Within HSEsol, monoclinic Ga2S3 in Cc is found to have a maximum Gamma-point phonon wavenumber with the LO-TO correction of 443 cm-1. In the lab, Ga2S3 (γ, F-43m) shows a zone-centre LO phonon of 10.8 THz (298 K, infrared reflectivity).

wurtzite CdSe in P63mc was studied in PBE+D3, where its maximum Gamma-point phonon wavenumber with the LO-TO correction equals 200 cm-1. As measured, CdSe (P63mc) has a zone-centre LO phonon of 210 cm⁻¹ (hexagonal, 298 K).